DFT results

bare Mo(110) surface, reaction MoCp2H2 → C10H11Mo* + H* (by C-H scission; MoCp2H2 = bis(cyclopentadienyl)dihydridomolybdenum) at a full inhibitor layer of acetic acid (bound by AcOH → C2H3O* + O* + ½ H2; 3.9 per nm²), less one molecule per cell,, slab cell with a surface area of 1.54 nm² / r2SCAN+rVV10 (remark: the inhibitors move aside, over an unknown barrier) / Bader charge of the reacting C atom at the transition state -0.51 e / Bader charge of the reacting H atom at the transition state -0.12 e
bare W(110) surface, reaction [C2H5O]* + MoOCl4 → Cl* + [C2H5O]MoOCl3 at a full inhibitor layer of ethanol (bound by EtOH → C2H5O* + ½ H2; 6.7 per nm²), slab cell with a surface area of 1.48 nm² / optB88-vdW//r2SCAN+rVV10 (remark: not checked against measurements; other bonds change too) / reaction energy (from the separated reactants to the adsorbed products) -1.81 eV / reaction energy (from the separated reactants to the separated products) -0.30 eV